According to Boltzmann equation in PET-MAD, on a structure that the potential relaxed and DFT didn't, CdHgIn2Sb2Te2 in C2 (temperature: 300) has a relative coherence contribution to the lattice thermal conductivity at 300 K (BTE, machine-learned potential) of 6.14 %, a four-phonon scattering fraction for heat-carrying phonons at 300 K (BTE, MLIP) of 23.5 %, a phonon mean free path at 50% cumulative lattice thermal conductivity at 300 K (BTE, machine-learning potential) of 50.8 nm, a lattice thermal conductivity along the a axis at 300 K from the Boltzmann transport equation with a machine learning interatomic potential of 1.32 W/m·K, a lattice thermal conductivity along the b axis at 300 K from the Boltzmann transport equation with a machine-learning potential of 1.09 W/m·K and a MLIP-based BTE lattice thermal conductivity along c at 300 K of 1.29 W/m·K.

According to r2SCAN meta-GGA, Ge2Ru2Sc in I4/mmm has a computed band gap of 0.00 eV.

At the r2SCAN meta-GGA level, the (001) surface of Zr3Ti5Re in P1 shows an E_surf of 1.86 J/m^2.

According to r2SCAN meta-GGA, Mn2MoSi2V in P-62m has a density of 6.60 g/cc, an E_hull (compound itself excluded from the hull) of 27 meV per atom, a crystal binding energy relative to isolated atoms of 4.77 eV atom⁻¹ and a density of states at the Fermi energy of 0.41 per eV per atom.